Simulation summary

1. LiMnSb (P4/nmm, No. 129): r2SCAN+rVV10 magnetic moment 0.0 μB per atom
2. BaLaRh₄P₄ (P4/mmm, No. 123): r²SCAN magnetic moment 0.0 μB per atom
3. Cs₃Sb₇ (P6₃mc, No. 186): r²SCAN magnetic moment 0.0 μB per atom
4. RaTiS3 (Cmc21): r2SCAN+rVV10 magnetic moment 0.0 μB per atom
5. ZrCu₂BeAl₂ (Cmmm, No. 65): r²SCAN magnetic moment 0.0 μB per atom
6. VRu₂Ir₅ (Cmmm, No. 65): GGA-PBE magnetic moment 0.0 μB per atom
7. Li₃TlTiSe₄ (P4̄3m, No. 215): r2SCAN+rVV10 magnetic moment 0.0 μB per atom
8. NaAlTe2 (P-4m2): r²SCAN magnetic moment 0.0 μB per atom
9. CsBr2 (I4/mmm): r2SCAN+rVV10 magnetic moment 0.0 μB per atom
10. ThZr₅Cd₂ (P4/mmm, No. 123): r2SCAN+rVV10 magnetic moment 0.0 μB per atom
11. V₂C (P3̄m1, No. 164): r²SCAN magnetic moment 0.0 μB per atom
12. TiRuOsGe (F4̄3m, No. 216): r²SCAN magnetic moment 0.0 μB per atom
13. KPdAlCl₆ (P2₁/m, No. 11): r2SCAN+rVV10 magnetic moment 0.0 μB per atom
14. RbAgF₄ (I4/mcm, No. 140): PBE0 magnetic moment 0.0 μB per atom
15. Cs5V2Cl9 (F222): r2SCAN+rVV10 magnetic moment 0.0 μB per atom
16. Mn3S4 (P-1): r²SCAN magnetic moment 0.0 μB per atom
17. Bi₂ZnTe₄ (R3m, No. 160): r2SCAN+rVV10 magnetic moment 0.0 μB per atom
18. KAuI2 (Pnma): r2SCAN+rVV10 magnetic moment 0.0 μB per atom
19. LaAlH₆ (R3̄m, No. 166): r²SCAN magnetic moment 0.0 μB per atom
20. LaPtAl (P213): r²SCAN magnetic moment 0.0 μB per atom
21. PaTaN₃ (Cmcm, No. 63): r²SCAN magnetic moment 0.0 μB per atom
22. CsCrTe₂ (P6₃/mmc, No. 194): r²SCAN magnetic moment 0.0 μB per atom
23. CaCu₂S₂ (P3̄m1, No. 164): r2SCANh magnetic moment 0.0 μB per atom
24. KTcCl₆ (I4̄, No. 82): r2SCAN+rVV10 magnetic moment 0.2 μB per atom